formula, space group, method, result
Y3AuGa12, P4/mmm, r2SCAN meta-GGA, V_zz at the Au nucleus 4.69 ×10²¹ V/m²; gold electric field gradient (EFG) asymmetry parameter 0.00; Au quadrupolar coupling constant C_Q (absolute value) 62.1 MHz; max. NQR freq. (Au) 31.0 MHz
tetragonal AuCu₄Sc₅, P4/mmm, r2SCAN meta-GGA, V_zz at the Au nucleus -11.5 ×10²¹ V/m²; gold electric field gradient (EFG) asymmetry parameter 0.00; Au quadrupolar coupling constant C_Q (absolute value) 152 MHz; max. NQR freq. (Au) 75.8 MHz
orthorhombic IrCo₃Zr₄, Pmmm, r2SCAN meta-GGA, V_zz at the Ir nucleus 15.3 ×10²¹ V/m²; iridium electric field gradient (EFG) asymmetry parameter 0.28; Ir quadrupolar coupling constant C_Q (absolute value) 303 MHz; max. NQR freq. (Ir) 153 MHz
orthorhombic ordered Ba₁.₅Sr₀.₅In, Pmc2₁, r2SCAN meta-GGA, V_zz at the Sr nucleus 1.15 ×10²¹ V/m²; strontium electric field gradient (EFG) asymmetry parameter 0.06; Sr quadrupolar coupling constant C_Q (absolute value) 8.46 MHz; max. NQR freq. (Sr) 1.41 MHz